First-principles data

Co2Pd2Ni3 in Imm2, (010) surface, 8.8 Å film; r2SCAN meta-GGA; average nearest-neighbour interatomic distance 2.471 angstrom; extent of the slab's atomic coordinates along the surface normal 7.279 angstrom; shortest interatomic contact 2.360 angstrom
hexagonal Zn$_{2}$Cu$_{3}$Mg (10$\bar{1}$0) surface in P6$_{3}$/mmc, film thickness 10.8 Å; r2SCAN meta-GGA; average nearest-neighbour interatomic distance 2.478 angstrom; extent of the slab's atomic coordinates along the surface normal 9.407 angstrom; shortest interatomic contact 2.396 angstrom
Mo in Pm-3n, (001) surface, 10.6 Å film; r2SCAN meta-GGA; average nearest-neighbour interatomic distance 2.523 angstrom; extent of the slab's atomic coordinates along the surface normal 9.712 angstrom; shortest interatomic contact 2.336 angstrom
orthorhombic InSc$_{3}$Mg (001) surface in Cmcm, film thickness 7.0 Å; r2SCAN meta-GGA; average nearest-neighbour interatomic distance 3.025 angstrom; extent of the slab's atomic coordinates along the surface normal 5.010 angstrom; shortest interatomic contact 2.978 angstrom
orthorhombic ZnY$_{3}$N (100) surface in Cmcm, film thickness 3.5 Å; r2SCAN meta-GGA; average nearest-neighbour interatomic distance 2.381 angstrom; extent of the slab's atomic coordinates along the surface normal 2.450 angstrom; shortest interatomic contact 2.167 angstrom
orthorhombic Ba$_{2}$HgAsBi (100) surface in Cmc2$_{1}$, film thickness 7.2 Å; DFT (PBEsol); average nearest-neighbour interatomic distance 2.966 angstrom; extent of the slab's atomic coordinates along the surface normal 6.446 angstrom; shortest interatomic contact 2.546 angstrom
tetragonal AlAg$_{7}$ (100) surface in I4/mmm, film thickness 10.1 Å; r2SCAN meta-GGA; average nearest-neighbour interatomic distance 2.800 angstrom; extent of the slab's atomic coordinates along the surface normal 8.220 angstrom; shortest interatomic contact 2.746 angstrom
orthorhombic Mg$_{2}$C$_{3}$ (100) surface in Pnnm, film thickness 15.8 Å; HSE06 hybrid DFT; average nearest-neighbour interatomic distance 1.656 angstrom; extent of the slab's atomic coordinates along the surface normal 15.03 angstrom; shortest interatomic contact 1.283 angstrom
InGa4As3Sb2 in R3m, (11-20) surface, 4.2 Å film; r2SCAN meta-GGA; average nearest-neighbour interatomic distance 2.482 angstrom; extent of the slab's atomic coordinates along the surface normal 2.882 angstrom; shortest interatomic contact 2.393 angstrom
monoclinic V$_{3}$Se$_{4}$ (110) surface in C2/m, film thickness 9.6 Å; DFT (PBEsol) (remark: not the ground state); average nearest-neighbour interatomic distance 2.395 angstrom; extent of the slab's atomic coordinates along the surface normal 8.861 angstrom; shortest interatomic contact 2.328 angstrom
tetragonal AuZr (110) surface in P4/nmm, film thickness 12.4 Å; r2SCAN meta-GGA; average nearest-neighbour interatomic distance 2.811 angstrom; extent of the slab's atomic coordinates along the surface normal 10.14 angstrom; shortest interatomic contact 2.750 angstrom
orthorhombic Pd$_{4}$InSb$_{3}$ (010) surface in Imm2, film thickness 16.8 Å; r2SCAN meta-GGA; average nearest-neighbour interatomic distance 2.682 angstrom; extent of the slab's atomic coordinates along the surface normal 16.57 angstrom; shortest interatomic contact 2.596 angstrom
orthorhombic Cs$_{2}$Te$_{3}$ (110) surface in Cmc2$_{1}$, film thickness 20.6 Å; r2SCAN meta-GGA; average nearest-neighbour interatomic distance 3.209 angstrom; extent of the slab's atomic coordinates along the surface normal 20.26 angstrom; shortest interatomic contact 2.765 angstrom
tetragonal NbSmNaKO$_{5}$ (100) surface in P4/nmm, film thickness 5.6 Å; DFT (PBEsol); average nearest-neighbour interatomic distance 2.076 angstrom; extent of the slab's atomic coordinates along the surface normal 4.609 angstrom; shortest interatomic contact 1.833 angstrom
cubic NiRuY$_{2}$ (110) surface in Fm$\bar{3}$m, film thickness 9.5 Å; r2SCAN meta-GGA; average nearest-neighbour interatomic distance 2.803 angstrom; extent of the slab's atomic coordinates along the surface normal 7.319 angstrom; shortest interatomic contact 2.733 angstrom
orthorhombic Sn$_{2}$Se$_{3}$Te in Pmn2$_{1}$, two-dimensional structure, 2-layer; r2SCAN+D3(BJ); average nearest-neighbour interatomic distance 2.747 angstrom; geometric thickness (center to center of the outermost atoms) 9.711 angstrom; average interlayer distance d 6.333 angstrom